double perovskite Ba2YBiO6 (space group Fm-3m) was studied in r²SCAN, where its hydrostatic pressure coefficient of the energy gap equals 65.9 meV/GPa, its calculated hydrostatic deformation potential of the gap (dE_g/dlnV) equals -8.47 eV and its hydrostatic bulk modulus equals 128 GPa.
Within r²SCAN+rVV10 shifted to the HSE06 gap, Au2Cl8Pb (space group No. 97) is found to have a calculated absorption threshold measured from the band-gap energy of 0.35 eV, a photon energy at which the direct absorption coefficient reaches 10 μm⁻¹ of 2.87 eV, an α_direct at λ = 589 nm of 0.00 per μm and an ideal solar cell efficiency for a 0.5 μm thick absorber with direct absorption only of 9.7 %.